Relaxed structures from a DFT study of Mg on Si's site at the Si core of the basal 90° Shockley partial in SiC (P63mc)

They can include metastable forms and reference structures, such as a clean host or a free molecule. Learned potentials proposed many of the starting structures, and made any amorphous part.

The defect in the dipole's cell (C448MgSi447), relaxed in r2SCAN:
896
Lattice="19.5527 -20.1928 -1.5565 17.7566 20.1928 1.5522 0 0 12.3107" pbc="T T T"
Si 8.975 -2.385 -0.185
C 8.889 -5.501 -0.064
C 17.572 -17.965 -0.004
Si 19.365 -17.342 -0.002
C 19.451 -15.449 -0.006
Si 15.924 -14.799 -0.009
Si 21.24 -14.824 -0.008
C 15.97 -12.906 -0.011
C 21.282 -12.921 -0.011
Si 14.205 -12.269 -0.008
Si 19.509 -12.288 -0.01
Si 24.852 -12.312 -0.019
C 14.205 -10.394 -0.015
C 19.52 -10.395 -0.011
C 24.865 -10.4 -0.014
Si 12.427 -9.789 -0.013
Si 17.74 -9.766 -0.01
Si 23.083 -9.757 -0.012
Si 28.433 -9.766 -0.016
C 12.412 -7.913 -0.02
C 17.722 -7.872 -0.011
C 23.076 -7.845 -0.011
C 28.442 -7.836 -0.01
Si 8.883 -7.35 -0.036
Si 14.171 -7.282 -0.013
Si 19.49 -7.241 -0.011
Si 24.857 -7.202 -0.01
Si 30.235 -7.214 -0.015
C 14.131 -5.403 -0.01
C 19.439 -5.349 -0.01
C 24.83 -5.288 -0.007
C 30.261 -5.297 -0.018
Si 10.645 -4.886 -0.02
Si 5.408 -4.81 -0.02
Si 15.876 -4.748 -0.009
Si 21.204 -4.705 -0.012
Si 32.084 -4.701 -0.008
Si 26.618 -4.627 0.024
C 10.653 -3.054 -0.01
C 5.489 -2.924 -0.017
C 15.777 -2.856 -0.002
C 21.092 -2.809 -0.016
C 32.167 -2.8 -0.01
Si 13.99 -2.254 0.001
Si 3.789 -2.237 0.014
Si 19.27 -2.197 -0.009
Si 24.643 -2.114 0.003
Si 30.381 -2.127 -0.032
C 13.787 -0.366 0.025
C 19.063 -0.311 -0.007
C 35.997 -0.304 0.013
C 26.563 -2.692 0.078
C 4.053 -0.345 0.075
Si 5.932 0.244 0.125
Si 11.992 0.228 0.07
Si 27.162 0.559 0.311
Si 9.406 0.204 1.201
C 8.072 -3.025 1.362
Si 25.075 0.564 1.383
C 8.968 2.095 1.413
C 30.156 2.207 1.409
C 20.229 -17.98 1.538
C 22.118 -15.466 1.532
C 16.797 -15.434 1.532
Si 23.918 -14.852 1.523
Si 18.576 -14.809 1.531
C 13.341 -12.864 1.529
C 18.62 -12.913 1.529
C 23.952 -12.94 1.522
Si 16.851 -12.285 1.528
Si 22.177 -12.296 1.526
C 11.548 -10.411 1.526
C 16.858 -10.399 1.527
C 22.191 -10.394 1.527
C 27.539 -10.412 1.523
Si 9.773 -9.805 1.522
Si 15.082 -9.775 1.527
Si 20.407 -9.762 1.528
Si 25.76 -9.758 1.525
C 9.764 -7.938 1.51
C 15.064 -7.89 1.525
C 20.393 -7.861 1.528
C 25.762 -7.834 1.528
Si 11.53 -7.323 1.525
Si 16.824 -7.256 1.528
Si 22.168 -7.226 1.528
Si 27.549 -7.195 1.533
C 6.255 -5.452 1.516
C 11.509 -5.461 1.528
C 16.775 -5.37 1.53
C 22.122 -5.329 1.528
C 27.557 -5.273 1.543
Si 8.029 -4.875 1.457
Si 13.242 -4.786 1.528
Si 18.528 -4.725 1.529
Si 23.895 -4.676 1.53
Si 29.385 -4.668 1.535
C 2.887 -2.87 1.544
C 13.169 -2.895 1.539
C 18.417 -2.831 1.53
C 23.785 -2.777 1.533
C 29.453 -2.77 1.537
Si 6.372 -2.357 1.527
Si 11.397 -2.31 1.525
Si 16.613 -2.216 1.538
Si 21.944 -2.173 1.529
Si 33.105 -2.181 1.535
C 21.706 -0.29 1.527
C 33.313 -0.284 1.529
Si 19.899 0.331 1.537
Si 35.142 0.341 1.542
Si 29.925 0.42 1.491
C 14.383 2.177 1.548
C 19.724 2.222 1.537
C 24.876 2.406 1.517
Si 5.181 2.796 1.546
Si 10.752 2.756 1.515
Si 16.154 2.821 1.543
Si 21.465 2.869 1.532
Si 31.835 2.881 1.525
C 5.247 4.697 1.537
C 10.687 4.659 1.531
C 16.067 4.712 1.54
C 21.394 4.752 1.54
C 31.912 4.775 1.546
Si 7.055 5.306 1.509
Si 12.469 5.313 1.539
Si 17.837 5.355 1.54
Si 23.145 5.411 1.544
C 7.076 7.228 1.527
C 12.443 7.224 1.541
C 17.797 7.25 1.541
C 23.116 7.288 1.543
C 28.413 7.349 1.525
Si 10.654 7.85 1.538
Si 16.013 7.868 1.542
Si 21.341 7.89 1.542
Si 26.65 7.928 1.541
C 10.657 9.768 1.542
C 16.006 9.763 1.544
C 21.327 9.768 1.541
C 26.638 9.788 1.536
Si 14.229 10.398 1.545
Si 19.557 10.397 1.543
Si 24.865 10.39 1.539
C 14.252 12.305 1.55
C 19.571 12.288 1.546
C 24.863 12.257 1.534
Si 16.04 12.927 1.55
Si 21.346 12.9 1.543
C 21.388 14.783 1.545
Si 27.659 -2.116 1.58
C 11.156 -0.42 1.591
C 1.341 -0.317 1.558
C 16.396 -0.331 1.555
Si 3.15 0.303 1.572
Si 14.573 0.285 1.581
C 3.352 2.194 1.555
Si 26.632 3.021 1.551
C 26.658 4.865 1.559
Si 28.433 5.477 1.564
C 16.095 14.822 1.554
Si 17.891 15.45 1.553
C 18.001 17.347 1.561
Si 16.252 17.993 1.56
C 28.155 -0.258 1.652
C 6.745 -0.521 1.76
C 8.277 -0.525 2.472
Si 8.809 -2.356 2.905
Si 8.882 -7.337 3.044
C 8.878 -5.476 3.019
Si 10.618 -4.83 3.048
Si 24.697 -2.119 3.04
C 24.449 -0.228 2.998
Si 22.564 0.37 3.045
Si 7.941 2.718 2.972
C 7.953 4.641 3.027
C 17.571 -17.964 3.071
Si 19.364 -17.34 3.073
C 19.449 -15.448 3.07
Si 15.934 -14.789 3.071
Si 21.238 -14.823 3.068
C 15.973 -12.902 3.071
C 21.281 -12.92 3.066
Si 14.206 -12.271 3.067
Si 19.508 -12.288 3.067
Si 24.854 -12.314 3.059
C 14.207 -10.397 3.07
C 19.52 -10.395 3.067
C 24.867 -10.401 3.064
Si 12.43 -9.794 3.062
Si 17.739 -9.768 3.067
Si 23.084 -9.757 3.065
Si 28.432 -9.766 3.064
C 12.418 -7.923 3.058
C 17.721 -7.873 3.067
C 23.078 -7.845 3.066
C 28.442 -7.836 3.073
Si 14.173 -7.283 3.062
Si 19.489 -7.242 3.067
Si 24.86 -7.202 3.066
Si 30.236 -7.217 3.076
C 14.134 -5.404 3.063
C 19.437 -5.351 3.068
C 24.837 -5.289 3.066
C 30.264 -5.301 3.086
Si 5.409 -4.816 3.066
Si 15.875 -4.746 3.068
Si 21.201 -4.708 3.066
Si 32.086 -4.704 3.078
Si 26.627 -4.627 3.073
C 5.495 -2.938 3.074
C 10.575 -2.934 3.055
C 15.773 -2.852 3.075
C 21.086 -2.814 3.066
C 32.169 -2.8 3.087
C 26.592 -2.684 3.076
Si 3.784 -2.247 3.083
Si 13.981 -2.247 3.083
Si 19.267 -2.199 3.07
Si 30.389 -2.141 3.09
C 13.702 -0.365 3.138
C 3.971 -0.349 3.114
C 19.054 -0.314 3.069
C 35.992 -0.303 3.083
C 30.686 -0.25 3.082
Si 5.765 0.241 3.148
Si 0.5 0.322 3.099
Si 17.251 0.312 3.083
Si 32.532 0.384 3.079
C 6.068 2.131 3.069
C 11.662 2.12 3.086
C 17.071 2.204 3.079
C 22.352 2.251 3.075
C 27.279 2.29 3.102
C 32.688 2.257 3.086
Si 2.486 2.831 3.096
Si 13.453 2.781 3.088
Si 18.825 2.845 3.075
Si 24.065 2.943 3.087
Si 34.471 2.873 3.084
Mg 29.265 2.974 3.076
C 13.377 4.68 3.079
C 18.74 4.731 3.078
C 24.028 4.81 3.095
C 29.281 5.009 3.092
Si 9.758 5.277 3.065
Si 15.157 5.334 3.08
Si 20.5 5.376 3.078
Si 31.037 5.445 3.082
Si 25.786 5.453 3.1
C 9.757 7.206 3.075
C 15.121 7.237 3.081
C 20.462 7.264 3.08
C 25.77 7.32 3.088
Si 7.977 7.86 3.07
Si 13.333 7.857 3.081
Si 18.683 7.878 3.08
Si 23.995 7.909 3.083
Si 29.306 7.903 3.084
C 13.332 9.763 3.084
C 18.671 9.765 3.082
C 23.981 9.775 3.078
Si 11.553 10.413 3.082
Si 16.898 10.398 3.083
Si 22.21 10.393 3.08
C 11.569 12.336 3.086
C 16.918 12.296 3.087
C 22.215 12.273 3.08
Si 13.367 12.945 3.088
Si 18.699 12.918 3.086
Si 23.989 12.872 3.073
C 13.411 14.846 3.091
C 18.753 14.808 3.089
Si 20.539 15.428 3.086
Si 15.221 15.465 3.092
C 15.32 17.367 3.096
Si 18.91 17.98 3.099
Si 11.822 0.219 3.186
Si 27.585 0.591 3.181
Si 8.34 0.214 4.294
C 8.057 -3.004 4.496
C 8.796 2.082 4.503
C 20.231 -17.978 4.61
Si 22.037 -17.359 4.613
C 22.118 -15.464 4.605
C 16.803 -15.434 4.611
Si 18.581 -14.808 4.61
Si 23.918 -14.85 4.598
C 13.319 -12.886 4.608
C 18.622 -12.912 4.608
C 23.953 -12.939 4.598
Si 16.853 -12.283 4.608
Si 22.177 -12.296 4.603
C 11.551 -10.399 4.607
C 16.859 -10.397 4.607
C 22.191 -10.394 4.604
C 27.538 -10.413 4.6
Si 9.773 -9.803 4.597
Si 15.083 -9.772 4.606
Si 20.408 -9.761 4.605
Si 25.76 -9.757 4.603
C 9.765 -7.939 4.583
C 15.063 -7.887 4.604
C 20.395 -7.859 4.605
C 25.761 -7.833 4.606
Si 11.529 -7.321 4.588
Si 16.824 -7.255 4.605
Si 22.171 -7.223 4.605
Si 27.545 -7.187 4.612
C 6.256 -5.459 4.598
C 11.508 -5.455 4.581
C 16.774 -5.369 4.607
C 22.13 -5.324 4.605
C 27.539 -5.252 4.623
Si 8.021 -4.866 4.556
Si 13.249 -4.797 4.602
Si 18.527 -4.726 4.607
Si 23.907 -4.669 4.602
Si 29.347 -4.632 4.617
C 2.89 -2.864 4.623
C 13.183 -2.916 4.611
C 18.415 -2.833 4.608
C 23.819 -2.764 4.591
C 29.356 -2.67 4.625
Si 11.416 -2.364 4.625
Si 6.376 -2.298 4.61
Si 16.613 -2.217 4.614
Si 21.956 -2.173 4.596
Si 33.124 -2.182 4.619
C 1.357 -0.317 4.645
C 16.409 -0.331 4.62
C 21.71 -0.292 4.574
C 33.344 -0.285 4.619
Si 14.597 0.287 4.638
Si 19.9 0.33 4.597
Si 35.156 0.341 4.623
Si 25.151 0.432 4.586
Si 30.18 0.551 4.642
C 3.367 2.189 4.637
C 14.398 2.18 4.621
C 19.721 2.221 4.612
C 24.927 2.301 4.646
Si 10.683 2.683 4.598
Si 5.201 2.782 4.63
Si 16.161 2.824 4.618
Si 21.461 2.869 4.612
Si 31.874 2.926 4.636
C 10.654 4.618 4.61
C 5.255 4.687 4.617
C 16.072 4.713 4.618
C 21.392 4.753 4.617
C 26.661 4.837 4.642
C 31.922 4.798 4.624
Si 7.063 5.293 4.588
Si 12.452 5.293 4.615
Si 17.839 5.357 4.617
Si 23.139 5.422 4.623
Si 28.432 5.467 4.62
C 7.079 7.22 4.605
C 12.435 7.213 4.618
C 17.798 7.251 4.619
C 23.112 7.295 4.621
C 28.412 7.343 4.645
Si 10.652 7.851 4.615
Si 16.014 7.868 4.619
Si 21.339 7.893 4.619
Si 26.65 7.927 4.629
C 10.657 9.769 4.619
C 16.007 9.763 4.621
C 21.325 9.77 4.619
C 26.638 9.786 4.615
Si 14.23 10.4 4.622
Si 19.556 10.397 4.621
Si 24.867 10.391 4.615
C 14.252 12.307 4.625
C 19.57 12.287 4.623
C 24.864 12.261 4.611
Si 16.041 12.928 4.625
Si 21.346 12.899 4.621
C 16.095 14.824 4.629
C 21.388 14.781 4.623
Si 17.892 15.451 4.629
C 18 17.35 4.636
Si 16.25 17.994 4.635
Si 27.444 -2.087 4.664
C 6.594 -0.402 4.689
Si 3.178 0.299 4.67
Si 26.645 2.98 4.673
C 11.026 -0.533 4.835
C 27.105 -0.212 4.759
C 30.173 2.286 4.79
C 9.483 -0.553 5.513
Si 8.974 -2.385 5.97
C 19.455 -15.448 6.148
Si 15.936 -14.795 6.149
Si 21.243 -14.823 6.146
C 15.968 -12.905 6.147
C 21.283 -12.92 6.144
Si 14.202 -12.274 6.144
Si 19.511 -12.288 6.145
Si 24.852 -12.312 6.136
C 14.205 -10.399 6.144
C 19.521 -10.395 6.144
C 24.865 -10.399 6.141
Si 12.43 -9.785 6.142
Si 17.741 -9.766 6.144
Si 23.084 -9.756 6.143
Si 28.433 -9.767 6.14
C 12.413 -7.911 6.137
C 17.722 -7.872 6.144
C 23.078 -7.844 6.144
C 28.443 -7.837 6.146
Si 8.883 -7.35 6.119
Si 14.172 -7.28 6.143
Si 19.49 -7.241 6.144
Si 24.86 -7.2 6.145
Si 30.237 -7.218 6.143
C 8.889 -5.5 6.092
C 14.131 -5.402 6.145
C 19.439 -5.35 6.145
C 24.835 -5.284 6.148
C 30.266 -5.303 6.143
Si 10.645 -4.885 6.135
Si 5.408 -4.81 6.135
Si 15.876 -4.747 6.147
Si 21.204 -4.706 6.142
C 10.653 -3.054 6.146
C 5.49 -2.924 6.138
C 21.092 -2.81 6.137
Si 19.269 -2.198 6.145
C 19.063 -0.312 6.146
C 24.287 -0.26 6.08
Si 22.515 0.357 6.115
C 11.689 2.121 6.141
Si 7.953 2.722 6.091
C 7.957 4.644 6.126
Si 9.758 5.28 6.144
Si 7.977 7.86 6.147
C 17.591 -17.966 6.152
Si 19.377 -17.341 6.153
Si 32.09 -4.708 6.151
Si 26.625 -4.62 6.181
C 15.776 -2.856 6.153
C 32.177 -2.806 6.152
C 26.584 -2.673 6.229
Si 13.99 -2.254 6.156
Si 3.789 -2.237 6.168
Si 30.392 -2.16 6.159
Si 24.661 -2.12 6.155
C 13.787 -0.366 6.181
C 4.053 -0.345 6.229
C 30.674 -0.287 6.164
C 36.007 -0.305 6.156
Si 11.992 0.229 6.225
Si 0.498 0.324 6.172
Si 17.245 0.311 6.162
Si 32.545 0.378 6.166
C 6.099 2.141 6.185
C 17.068 2.203 6.159
C 22.339 2.246 6.151
C 32.719 2.258 6.176
C 27.512 2.373 6.225
Si 13.465 2.793 6.152
Si 18.824 2.842 6.154
Si 24.05 2.946 6.163
Si 29.275 2.945 6.218
Si 34.492 2.872 6.172
C 13.381 4.687 6.154
C 18.739 4.729 6.156
C 24.023 4.81 6.157
C 29.289 4.82 6.175
Si 15.159 5.337 6.155
Si 20.499 5.375 6.156
Si 25.782 5.448 6.173
Si 31.054 5.426 6.163
C 9.758 7.208 6.152
C 15.123 7.238 6.157
C 20.461 7.264 6.158
C 25.764 7.315 6.166
Si 13.334 7.856 6.156
Si 18.682 7.878 6.158
Si 23.992 7.908 6.16
Si 29.305 7.931 6.163
C 13.334 9.761 6.159
C 18.671 9.765 6.16
C 23.981 9.775 6.156
Si 11.556 10.408 6.16
Si 16.898 10.398 6.161
Si 22.21 10.393 6.158
C 11.575 12.325 6.165
C 16.918 12.297 6.164
C 22.215 12.272 6.158
Si 13.37 12.941 6.165
Si 18.699 12.919 6.163
Si 23.99 12.869 6.152
C 13.419 14.841 6.169
C 18.753 14.809 6.166
Si 20.539 15.431 6.165
Si 15.226 15.463 6.17
C 15.331 17.363 6.175
Si 18.912 17.98 6.178
Si 5.932 0.244 6.28
Si 27.217 0.565 6.529
Si 9.406 0.205 7.357
C 8.071 -3.025 7.518
Si 8.029 -4.874 7.612
Si 25.103 0.54 7.551
C 8.967 2.095 7.569
C 20.239 -17.98 7.693
C 22.12 -15.465 7.687
C 16.807 -15.433 7.687
Si 23.919 -14.851 7.679
Si 18.583 -14.808 7.686
C 13.324 -12.88 7.685
C 18.623 -12.911 7.684
C 23.953 -12.939 7.677
Si 16.854 -12.281 7.684
Si 22.178 -12.295 7.682
C 11.549 -10.405 7.681
C 16.86 -10.397 7.682
C 22.191 -10.394 7.682
C 27.539 -10.412 7.678
Si 9.773 -9.803 7.677
Si 15.084 -9.775 7.682
Si 20.408 -9.762 7.683
Si 25.76 -9.758 7.68
C 9.765 -7.938 7.665
C 15.064 -7.891 7.68
C 20.393 -7.861 7.683
C 25.762 -7.834 7.683
Si 11.53 -7.321 7.68
Si 16.825 -7.256 7.683
Si 22.168 -7.226 7.683
Si 27.549 -7.194 7.689
C 6.256 -5.453 7.671
C 11.509 -5.46 7.684
C 16.775 -5.37 7.685
C 22.123 -5.329 7.682
C 27.558 -5.272 7.699
Si 13.242 -4.785 7.683
Si 18.528 -4.726 7.684
Si 23.896 -4.676 7.683
Si 29.386 -4.672 7.696
C 2.888 -2.87 7.699
C 13.169 -2.894 7.695
C 18.416 -2.832 7.684
C 23.787 -2.779 7.678
C 29.458 -2.777 7.704
Si 6.372 -2.357 7.682
Si 11.397 -2.31 7.68
Si 16.613 -2.216 7.693
Si 21.946 -2.175 7.679
Si 33.126 -2.186 7.697
C 11.156 -0.42 7.747
C 1.343 -0.317 7.711
C 16.396 -0.331 7.709
C 21.713 -0.293 7.669
C 33.377 -0.293 7.684
Si 3.151 0.304 7.726
Si 14.572 0.285 7.736
Si 19.903 0.33 7.685
Si 35.175 0.338 7.695
Si 29.944 0.395 7.729
C 3.354 2.195 7.708
C 14.382 2.177 7.703
C 19.722 2.22 7.693
C 30.085 2.283 7.749
C 24.911 2.386 7.701
Si 5.182 2.797 7.701
Si 10.752 2.756 7.67
Si 16.153 2.821 7.698
Si 21.463 2.868 7.691
Si 31.862 2.894 7.714
C 5.248 4.697 7.692
C 10.687 4.659 7.686
C 16.066 4.711 7.695
C 21.393 4.752 7.696
C 31.919 4.779 7.704
C 26.66 4.857 7.726
Si 7.055 5.306 7.664
Si 12.469 5.313 7.694
Si 17.836 5.355 7.694
Si 23.143 5.411 7.702
Si 28.426 5.464 7.704
C 7.077 7.228 7.682
C 12.443 7.224 7.696
C 17.796 7.25 7.696
C 23.114 7.288 7.7
C 28.423 7.328 7.702
Si 10.654 7.85 7.693
Si 16.012 7.868 7.697
Si 21.339 7.891 7.697
Si 26.649 7.92 7.701
C 10.658 9.768 7.698
C 16.006 9.763 7.699
C 21.326 9.768 7.697
C 26.642 9.782 7.692
Si 14.229 10.398 7.7
Si 19.557 10.397 7.698
Si 24.867 10.387 7.693
C 14.252 12.304 7.704
C 19.57 12.288 7.701
C 24.865 12.255 7.69
Si 16.041 12.926 7.704
Si 21.347 12.9 7.698
C 16.096 14.821 7.707
C 21.388 14.782 7.7
Si 17.892 15.449 7.707
C 18.004 17.346 7.714
Si 16.256 17.992 7.714
Si 27.67 -2.094 7.76
Si 26.659 3.007 7.753
C 6.744 -0.521 7.916
C 28.174 -0.24 7.892
C 8.277 -0.525 8.627
Si 8.808 -2.356 9.061
C 24.416 -0.237 9.139
Si 7.941 2.718 9.128
C 17.588 -17.966 9.224
Si 19.372 -17.34 9.228
C 19.453 -15.447 9.226
Si 15.946 -14.782 9.227
Si 21.24 -14.822 9.224
C 15.976 -12.896 9.224
C 21.282 -12.92 9.221
Si 14.205 -12.276 9.227
Si 19.509 -12.288 9.223
Si 24.854 -12.313 9.214
C 14.207 -10.401 9.221
C 19.52 -10.395 9.222
C 24.866 -10.401 9.219
Si 12.432 -9.79 9.219
Si 17.741 -9.767 9.222
Si 23.084 -9.758 9.221
Si 28.432 -9.765 9.22
C 12.419 -7.921 9.213
C 17.721 -7.873 9.222
C 23.077 -7.845 9.222
C 28.442 -7.836 9.228
Si 8.883 -7.337 9.2
Si 14.174 -7.281 9.217
Si 19.489 -7.242 9.222
Si 24.858 -7.202 9.222
Si 30.236 -7.216 9.233
C 8.878 -5.476 9.175
C 14.135 -5.403 9.218
C 19.438 -5.351 9.223
C 24.833 -5.29 9.221
C 30.265 -5.301 9.244
Si 5.409 -4.816 9.221
Si 10.618 -4.829 9.204
Si 15.876 -4.745 9.224
Si 21.202 -4.708 9.221
Si 32.091 -4.708 9.236
Si 26.623 -4.626 9.227
C 5.495 -2.938 9.229
C 10.575 -2.934 9.211
C 15.773 -2.852 9.23
C 21.087 -2.814 9.217
C 32.187 -2.813 9.243
C 26.575 -2.692 9.224
Si 3.784 -2.247 9.239
Si 13.981 -2.247 9.239
Si 19.268 -2.199 9.223
Si 24.687 -2.119 9.191
Si 30.419 -2.122 9.24
C 19.055 -0.315 9.219
C 30.83 -0.262 9.201
C 36.007 -0.305 9.244
Si 17.251 0.311 9.236
Si 22.559 0.364 9.193
Si 32.571 0.359 9.231
C 6.067 2.132 9.225
C 11.662 2.12 9.241
C 17.068 2.204 9.233
C 22.351 2.248 9.229
C 32.72 2.25 9.24
Si 13.453 2.781 9.243
Si 18.821 2.844 9.229
Si 24.067 2.935 9.248
Si 34.492 2.871 9.24
C 7.953 4.641 9.182
C 13.377 4.68 9.235
C 18.738 4.731 9.232
C 24.026 4.806 9.249
C 29.296 4.854 9.241
Si 9.758 5.277 9.22
Si 15.156 5.333 9.236
Si 20.496 5.377 9.233
Si 31.067 5.437 9.242
C 9.757 7.206 9.231
C 15.122 7.237 9.236
C 20.459 7.265 9.234
C 25.765 7.319 9.243
Si 7.977 7.86 9.225
Si 13.333 7.857 9.237
Si 18.681 7.879 9.235
Si 23.991 7.911 9.237
Si 29.308 7.922 9.239
C 13.332 9.763 9.239
C 18.67 9.766 9.237
C 23.981 9.776 9.233
Si 11.554 10.412 9.238
Si 16.898 10.397 9.238
Si 22.21 10.394 9.235
C 11.57 12.334 9.243
C 16.918 12.296 9.242
C 22.215 12.274 9.236
Si 13.369 12.942 9.244
Si 18.699 12.918 9.241
Si 23.99 12.871 9.228
C 13.416 14.841 9.248
C 18.753 14.808 9.244
Si 20.539 15.428 9.241
Si 15.226 15.461 9.248
C 13.702 -0.365 9.293
C 3.97 -0.349 9.27
Si 5.764 0.241 9.304
Si 11.822 0.22 9.342
Si 0.507 0.322 9.257
C 27.523 2.381 9.294
Si 2.49 2.831 9.252
Si 29.28 3.003 9.257
Si 25.779 5.455 9.257
C 15.334 17.359 9.252
Si 18.911 17.979 9.254
Si 27.88 0.574 9.595
Si 8.339 0.214 10.449
Si 29.974 0.542 10.644
C 9.765 -7.939 10.738
Si 11.529 -7.321 10.744
C 11.508 -5.455 10.736
Si 8.021 -4.866 10.711
C 8.057 -3.004 10.651
C 23.813 -2.765 10.746
C 21.699 -0.292 10.725
Si 25.113 0.393 10.737
C 8.795 2.082 10.659
Si 7.063 5.293 10.744
C 20.228 -17.978 10.77
Si 22.036 -17.359 10.771
C 22.117 -15.464 10.762
C 16.804 -15.434 10.765
Si 18.58 -14.809 10.766
Si 23.917 -14.85 10.754
C 13.319 -12.885 10.764
C 18.623 -12.912 10.762
C 23.952 -12.939 10.753
Si 16.854 -12.282 10.764
Si 22.176 -12.296 10.759
C 11.551 -10.4 10.754
C 16.86 -10.396 10.762
C 22.191 -10.394 10.76
C 27.538 -10.413 10.755
Si 9.773 -9.803 10.753
Si 15.083 -9.772 10.759
Si 20.408 -9.761 10.761
Si 25.759 -9.757 10.758
C 15.064 -7.887 10.758
C 20.394 -7.859 10.761
C 25.76 -7.833 10.762
Si 16.824 -7.255 10.76
Si 22.17 -7.223 10.761
Si 27.544 -7.186 10.767
C 6.256 -5.459 10.753
C 16.774 -5.369 10.762
C 22.128 -5.324 10.76
C 27.534 -5.252 10.777
Si 13.249 -4.797 10.757
Si 18.528 -4.725 10.762
Si 23.904 -4.67 10.757
Si 29.339 -4.616 10.766
C 2.89 -2.864 10.78
C 13.183 -2.916 10.766
C 18.417 -2.832 10.764
C 29.335 -2.648 10.763
Si 11.416 -2.363 10.78
Si 6.376 -2.297 10.765
Si 16.615 -2.217 10.769
Si 21.953 -2.171 10.751
Si 33.132 -2.181 10.774
Si 27.382 -2.07 10.818
C 6.593 -0.401 10.845
C 1.355 -0.317 10.807
C 16.411 -0.331 10.775
C 33.367 -0.29 10.779
Si 3.178 0.299 10.828
Si 14.598 0.287 10.793
Si 19.895 0.33 10.75
Si 35.161 0.339 10.783
C 3.368 2.189 10.795
C 14.398 2.18 10.777
C 19.714 2.221 10.764
C 24.952 2.29 10.776
C 30.144 2.39 10.759
Si 10.683 2.683 10.754
Si 5.202 2.782 10.786
Si 16.161 2.824 10.773
Si 21.453 2.869 10.762
Si 31.895 2.936 10.779
Si 26.664 2.987 10.816
C 10.654 4.618 10.766
C 5.255 4.687 10.773
C 16.071 4.713 10.773
C 21.388 4.754 10.769
C 26.657 4.844 10.796
C 31.939 4.809 10.778
Si 12.452 5.293 10.771
Si 17.839 5.356 10.772
Si 23.135 5.425 10.774
Si 28.427 5.451 10.793
C 7.079 7.221 10.76
C 12.435 7.213 10.773
C 17.798 7.251 10.774
C 23.109 7.297 10.774
C 28.423 7.321 10.777
Si 10.652 7.85 10.77
Si 16.014 7.868 10.775
Si 21.336 7.894 10.773
Si 26.65 7.921 10.779
C 10.657 9.768 10.775
C 16.007 9.763 10.777
C 21.324 9.77 10.774
C 26.642 9.781 10.769
Si 14.23 10.399 10.778
Si 19.555 10.398 10.776
Si 24.868 10.389 10.771
C 14.252 12.305 10.781
C 19.569 12.288 10.779
C 24.866 12.26 10.767
Si 16.041 12.927 10.781
Si 21.345 12.9 10.776
C 16.097 14.821 10.785
C 21.387 14.781 10.778
Si 17.893 15.45 10.785
C 18.006 17.347 10.793
Si 16.257 17.992 10.793
C 26.884 -0.238 10.928
C 11.026 -0.533 10.991
C 9.484 -0.553 11.668
C 24.237 -0.259 12.248
C 30.647 -0.262 12.234
Si 7.952 2.722 12.247
Si 0.492 0.324 12.334
Si 17.245 0.312 12.318
Si 22.49 0.356 12.275
Si 32.487 0.376 12.284
C 6.099 2.141 12.341
C 11.689 2.121 12.297
C 17.068 2.203 12.315
C 22.33 2.248 12.293
C 32.725 2.256 12.303
Si 13.465 2.793 12.307
Si 18.823 2.842 12.309
Si 24.042 2.948 12.286
Si 29.289 2.939 12.322
Si 34.488 2.868 12.312
C 7.957 4.644 12.282
C 13.382 4.687 12.31
C 18.739 4.729 12.311
C 24.019 4.814 12.302
C 29.289 4.821 12.326
Si 9.758 5.28 12.3
Si 15.16 5.337 12.31
Si 20.499 5.375 12.311
Si 31.056 5.425 12.323
Si 25.778 5.457 12.328
C 9.758 7.208 12.308
C 15.123 7.238 12.313
C 20.461 7.264 12.313
C 25.762 7.321 12.316
Si 7.977 7.86 12.302
Si 13.334 7.856 12.311
Si 18.682 7.878 12.314
Si 23.99 7.91 12.313
Si 29.306 7.93 12.313
C 13.334 9.761 12.315
C 18.671 9.765 12.315
C 23.98 9.776 12.31
Si 11.555 10.408 12.315
Si 16.898 10.397 12.317
Si 22.209 10.393 12.312
C 11.575 12.325 12.321
C 16.918 12.296 12.32
C 22.215 12.273 12.313
Si 13.371 12.941 12.322
Si 18.699 12.918 12.319
Si 23.99 12.869 12.308
C 13.42 14.839 12.327
C 18.753 14.809 12.323
Si 20.539 15.431 12.321
Si 15.227 15.461 12.326
C 15.337 17.359 12.331
Si 18.912 17.98 12.336
C 27.512 2.367 12.357
